tetragonal intermetallic Nb2Ru3In(110) surface in P4/mmm, 4.5 Å film by DFT (r2SCAN) -> surface energy 1.86 J/m2